rhombohedral N in #167, pressurized to 0.5 GPa by optPBE-vdW (remark: doubtful: the pseudopotential, basis or grid may have caused an error) → mean atomic volume 19 Å³/atom
monoclinic S1 Se7 Ti1 V3 in #6 by OFR2 (remark: doubtful: it includes the strain energy of another functional's geometry) → formation enthalpy -0.9 eV per atom
tetragonal Cs1 Li1 S2 Zn1 in #119 by PBEsol → mean atomic volume 22 Å³/atom
monoclinic As2 Ga5 P2 Sb1 in #5 by LDA → computed lowest direct band-gap energy E_dir 0.648 eV
AlB2-type TaB2 in P6/mmm, +1.2% shear strain between [0001] and [11-20] by r2SCAN → average nearest-neighbor distance ⟨d_NN⟩ 1.998 Å, distance from tantalum to the closest atom in its first coordination shell 2.422 Å, longest center-to-vertex distance in the Ta coordination polyhedron 2.447 Å
hexagonal Cr1 O2 Sn1 in #194, spin spiral with a rotation angle of 90° by PBEsol → magnetic moment per atom 0.0 μB per atom
tetragonal Fe1 Ni1 Pt1 Ti1 in #99 by MACE-MPA-0 (machine-learned potential) → C11 183.1 GPa, C12 224.4 GPa, C13 134.2 GPa, C33 275.8 GPa, C44 74.50 GPa
monoclinic F6 Hg1 Mn1 in #12 by r2SCAN+rVV10 → maximum site-projected spin moment 2.784 μB
orthorhombic Au2 Ba1 Ge1 S2 Se2 in #18 by PBEsol → m_h* (harmonic average over directions) 0.394 m_0
rhombohedral Pt2 S3 in #166, pressurized to 3 GPa by vdW-DF2 → electronic density of states near the Fermi level (within about 0.2 eV) 0.237 states/eV per atom
tetragonal Au1 La2 Ni4 Si3 in #115 by HSE06 (remark: doubtful: it includes the strain energy of another functional's geometry) → formation enthalpy -0.7 eV per atom
monoclinic Cd2 Mg1 Te3 in #9, [010] axis strained uniaxially by +1% by MN12-SX → computed lowest direct band-gap energy E_dir 2.049 eV